Computed values

With MACE-MPA-0 (machine-learned potential), we obtain for Co2SrGeP in Fmm2 (I4mm-type ordering) a volume of 17.5 Å³/atom.